{"formula": "CaZn2As2", "sg": "P-3m1", "case": "C on As's site, in the growth that favours it most", "xc": "r2SCAN with HSE06 band edges", "formation energy with Fermi level at valence band top (charge 0) [eV]": 2.65, "formation energy with Fermi level at valence band top (charge -1) [eV]": 2.66}
{"formula": "CdHgMg₂S₄", "sg": "I4̄2m", "case": "point defect Fe_Mg, in the growth limit that most favours this defect", "xc": "r2SCAN with HSE06 band edges", "remark": "further charges may be stable", "formation energy with Fermi level at valence band top (charge +1) [eV]": -1.15, "formation energy with Fermi level at valence band top (charge 0) [eV]": 0.29, "formation energy with Fermi level at valence band top (charge -1) [eV]": 3.21}
{"formula": "Be₃ZnTe₄(210) surface", "sg": "P4̄3m", "case": "terminated by half a plane of Be over Te, from the bulk band edges", "xc": "r²SCAN", "electron affinity [eV]": 3.24}
{"formula": "HgOHF(001) surface", "sg": "P2₁2₁2₁", "case": "terminated by Hg over OHF, from the bulk band edges", "xc": "HSE06", "ionization potential [eV]": 7.35}